First-principles data

Compound, System, Theory, Remark, Distance from the rhodium centre to a ligand sulfur atom [angstrom], Angle S-Rh-S [degrees]
gaseous RhS2, name: rhodium disulfide, ωB97X-D3(BJ), "a ground state's spin is unsure; a species has a lower, rearranged form", 2.054, 106